{"formula": "Al2Cu2SeS3", "sg": "No. 5", "xc": "r2SCAN+rVV10", "mass density [g/cc]": 3.91, "energy above the convex hull of competing phases [meV/atom]": 5, "cohesive energy per atom [eV atom⁻¹]": 4.37}
{"formula": "PtPd2Ac2Ba", "sg": "No. 63", "xc": "r2SCAN+rVV10", "E_f [eV atom⁻¹]": -0.87}
{"formula": "GaP, doped with 10^18.3 cm⁻³ Zn, grown at 800 °C with anion share 0.5 and 10^−1.5 bar of hydrogen, annealed at 625 °C", "xc": "HSE (33% exact exchange) defect energies in mass action", "remark": "in holes, at the solubility limit", "log10 of the doping limit per cubic centimeter": 18.96}
{"formula": "NaBaSc(BO3)2", "sg": "R-3", "xc": "DFT (r2SCAN)", "mass density [g/cc]": 3.90, "energy above the convex hull of competing phases [meV/atom]": -22, "cohesive energy per atom [eV atom⁻¹]": 6.34}